DFT results

## HfFe4Ag [F-43m]
PBEsol results
ΔHf: -0.09 eV/atom

## GeSe2 [I-42d], at 4 GPa
PBEsol results
harmonic mean of the directional hole effective masses: 0.256 m_0

## Y2Cu4As5 [I4/mmm]
r2SCAN+SOC results
average DOS within approximately ±0.4 eV of the Fermi level: 0.300 states/eV per atom

## nevskite (BiSe), shear strain of +3% between the [11-20] and [0001] directions
optB86b-vdW results
calculated band gap Eg: 0.00 eV

## Co2SSe [I-42d]
vdW-DF2 results
remark: without LO-TO splitting
highest phonon wavenumber at q = 0 (without LO–TO splitting): 351 1/cm

## Lu2CuN3 [Immm]
PBEsol results
average DOS within approximately ±0.2 eV of the Fermi level: 0.452 states/eV per atom

## Cs2MoI3Br3 [P-3m1], (0001) plane strained biaxially by -2%
r2SCAN results
strain along the (0001) plane normal: 0.882 %

## Eu2Zn7Al [P-4m2], -1% uniaxial strain parallel to [110]
HSE06 results
calculated band gap Eg: 0.00 eV